Q: What does optB88-vdW//rev-vdW-DF2 give for an adlayer of Cp on Si-terminated tetragonal MoSi2(112) (cell cross-section 1.24 nm^2) (remark: not checked against measurements)?
A: The E_form per adsorbate (mean, 0.8 nm⁻², reference states CH4(g), H2(g)) is 4.93 eV, the E_form per adsorbate (mean, 1.6 nm⁻², reference states CH4(g), H2(g)) is 4.98 eV, the E_form per adsorbate (mean, 2.4 nm⁻², reference states CH4(g), H2(g)) is 5.02 eV, the E_form per adsorbate (mean, 3.2 nm⁻², reference states CH4(g), H2(g)) is 4.99 eV, the E_form per adsorbate (mean, 4.0 nm⁻², reference states CH4(g), H2(g)) is 5.11 eV and the E_form per adsorbate (mean, 4.8 nm⁻², reference states CH4(g), H2(g)) is 5.34 eV.

Task: estimate the ωB97M-V//ωB97X-D3(BJ) result for gaseous Mo(O2CH) (name: (formato)molybdenum) (remark: not checked against measurements; a ground state's spin is unsure).
Answer: electron affinity (adiabatic) 0.98 eV and vertical photodetachment energy of the anion 1.42 eV

Q: What does PBEsol ΔSCF on r2SCAN geometries give for the (Si_Hf–N_i) defect complex in monoclinic hafnia (space group P2_1/c, monoclinic) (charge +1, atom: N with 2 O at 1.42 to 1.49 Å, 1 Si at 1.80 Å and 2 Hf at 2.79 to 2.93 Å, part of the defect) (remark: such values missed their lab check)?
A: The N 1s core-level binding energy shift relative to substitutional N on the O site in charge state -1 is 5.85 eV.

Q: What does HISS give for a Ca_i center in silicon (total magnetization (μB): 1 for q = +1, 2 for q = 0) (remark: the spin is unsure; depends on the cell's size; such values missed their lab check)?
A: The emission bandwidth at 0 K for hole capture by a center of charge 0 is 0.06 eV.